Simulation summary

HSE06+D3(BJ) predicts that VPtSe3Te in Cm has a net magnetic moment of 0.2 μB per atom. WC gives ZnNiO2 in R3m (up-up-down-down spin configuration) a net magnetic moment of 0.0 μB per atom. rev-vdW-DF2 predicts that VSnSe3Te in Cm (on the lattice of VPtSe3Te) has a net magnetic moment of 0.2 μB per atom. DFT-LDA predicts that Mn7Sn in Fm-3m has a net magnetic moment of 2.9 μB per atom. r2SCAN meta-GGA predicts that Ni4Te3SO4 in I4mm ((110)-layered antiferromagnetic order) has a net magnetic moment of 0.1 μB per atom. DFT (PBEsol) predicts that Y2Co6Al3B in P-6m2 (-3% uniaxial strain along [0001]) (remark: doubtful) has a net magnetic moment of 0.0 μB per atom. SCAN+rVV10 predicts that Pu4SeS3 in Pm-3m ((001) biaxial strain, ε = +0.8%) has a net magnetic moment of 2.9 μB per atom. r2SCAN meta-GGA gives Cr8Co in I4/mmm a net magnetic moment of 0.4 μB per atom. WC gives TaCo2Ni in I-4m2 (+4.5% shear, axes [100] and [001]) a net magnetic moment of 0.4 μB per atom. DFT (PBEsol) gives Ni4Au2Ag3 in C2/m (lattice fixed to that of Pd4Au2Ag3) a net magnetic moment of 0.2 μB per atom. SOGGA predicts that TiAlSe3 in Pnma has a net magnetic moment of 0.2 μB per atom. rev-vdW-DF2 gives HoSCl in Pmmn (+1.5% uniaxial strain along [001], other dimensions held) a net magnetic moment of 1.3 μB per atom. r2SCAN meta-GGA gives Ta4RhFe3 in P4/mmm (+0.75% shear, axes [100] and [001]) a net magnetic moment of 0.5 μB per atom. r2SCAN meta-GGA gives CrTi2HfC2N2 in Cm (ordered, space group Cm, 42% unlike pairs) a net magnetic moment of 0.3 μB per atom. DFT-LDA predicts that Sc2FeCo3 in R-3m ((0001) plane strained biaxially by +1.6%, remaining dimensions unchanged) has a net magnetic moment of 0.4 μB per atom. WC gives SmPd3B in Pm-3m a net magnetic moment of 1.1 μB per atom. r²SCAN-L gives PtNi4Zn in Cmmm (spins ferromagnetic) a net magnetic moment of 0.4 μB per atom. DFT (PBEsol) gives Gd3ZrO in P-4m2 a net magnetic moment of 0.0 μB per atom. HSE06 hybrid DFT gives CoPt7 in Fm-3m (+1% biaxial strain in the (001) plane) (remark: doubtful) a net magnetic moment of 0.6 μB per atom. DFT (PBEsol) predicts that D023 MnPd3 in I4/mmm ((100) biaxial strain, ε = -1%) has a net magnetic moment of 1.1 μB per atom. PBEsol+U predicts that gadolinium gallium garnet (Gd3Ga5O12) has a net magnetic moment of 1.1 μB per atom. HSE06 hybrid DFT predicts that K2FeSe2 in Ibam has a net magnetic moment of 0.8 μB per atom. DFT (PBEsol) predicts that FeAlPb in I4mm (remark: doubtful: two programs disagree under PBEsol) has a net magnetic moment of 0.4 μB per atom. DFT (PBEsol) gives Mn2IrZn2PtAl2 in P-4m2 a net magnetic moment of 0.9 μB per atom.